Calculated properties

| formula | space group | theory | elastic shear modulus [GPa] | modulus of elasticity [GPa] | Poisson's ratio (μ) | volumetric mass density [g cm⁻³] | bulk modulus −V(∂P/∂V) [GPa] | elastic anisotropy index Aᵁ |
|---|---|---|---|---|---|---|---|---|
| BaPd$_2$O$_3$ | I4$_1$/amd | DFT-r2SCAN | 30.1 | 82.7 | 0.37 | 6.99 | 103 | 1.8 |
| Hf$_5$MnZn$_4$ | P4/mmm | DFT-r2SCAN | 63.9 | 165 | 0.29 | 11.6 | 133 | 0.79 |
| MgFeRh$_{14}$ | P4/mmm | DFT-r2SCAN | 134 | 340 | 0.27 | 11.5 | 248 | 0.37 |
| UTa$_2$OS$_6$Cl$_6$ | P$\bar{1}$ | r²SCAN+rVV10 | 8.3 | 21.0 | 0.26 | 4.20 | 13.9 | 2.0 |
| HoCdRhO$_4$ | Imma | DFT-r2SCAN | 35.5 | 98.0 | 0.38 | 7.85 | 129 | 1.4 |
| CoRu$_2$O$_6$ | Cmmm | r²SCAN+U | 92.3 | 243 | 0.31 | 6.33 | 214 | 2.0 |
| Zr4Ru5In | P4/mmm | DFT-r2SCAN | 90.5 | 234 | 0.29 | 9.53 | 189 | 0.25 |
| KGdP$_4$O$_{12}$ | P2$_1$ | DFT-r2SCAN | 38.4 | 92.7 | 0.21 | 3.53 | 51.9 | 0.35 |